According to rev-vdW-DF2, the reaction Ta((CH3)3CN)(N(CH3)2)3* → Ta(CH3C(CH2)(CH3)N)(N(CH3)2)3* + H* on Al-terminated Al3Ta(110) (remark: this method missed its lab check) has an activation barrier relative to the adsorbed reactant of 1.38 eV and an E_a,app (from the gas-phase reactant) of -1.20 eV.
At the RPBE//rev-vdW-DF2 level, the dissociation of adsorbed CH3CHCH into adsorbed CH3CCH and H on the N/Ti-terminated TiN(100) surface shows an activation barrier relative to the adsorbed reactant of 1.72 eV.
According to rev-vdW-DF2, the reaction BH2Br* → BHBr* + H* on W(110) (remark: this method missed its lab check) has an activation barrier relative to the adsorbed reactant of 0.48 eV and an E_a,app (from the gas-phase reactant) of -2.60 eV.
According to rev-vdW-DF2, the dissociation of adsorbed AlH2(CH3) into adsorbed AlH(CH3) and H on the Al/Ni-terminated NiAl(110) surface (remark: this method missed its lab check) has an activation barrier relative to the adsorbed reactant of 0.03 eV and an E_a,app (from the gas-phase reactant) of -2.14 eV.
According to r2SCAN+rVV10//rev-vdW-DF2, the reaction Ru(CH2CHCHCH2)(CO)* → Ru(CO)* + CH2CHCHCH2* on Ru(0001) (remark: the same calculation in rev-vdW-DF2 missed its lab check) has an activation barrier relative to the adsorbed reactant of 0.59 eV.
According to RPBE//rev-vdW-DF2, CH3C(CH2)OH(a) → CH3C(CH)OH(a) + H(a) on the Mo(110) facet has an activation barrier relative to the adsorbed reactant of 0.46 eV and an E_a,app (from the gas-phase reactant) of -0.24 eV.
At the RPBE//rev-vdW-DF2 level, the dissociation of adsorbed CH2CHCH2 into adsorbed CH2CHCH and H on the Co/Si-terminated CoSi(100) surface (remark: the barrier may be too low, as DFT didn't follow the whole path) shows an activation barrier relative to the adsorbed reactant of 1.33 eV.
At the r2SCAN+rVV10//rev-vdW-DF2 level, the reaction N2* → 2 N* on Rh(111) precovered with 9.9 O per nm² (1.01 nm² cell) (remark: the same calculation in rev-vdW-DF2 missed its lab check on clean surfaces' barriers; the barrier may be too high, as the path starts above the reactants' lowest state; the layer rearranges into a higher form than its reference, and a lower one may exist; the search may have missed a lower arrangement of the layer; the slab's lower magnetic state isn't used) shows an activation barrier relative to the adsorbed reactant of 3.70 eV and an E_a,app (from the gas-phase reactant) of 3.53 eV.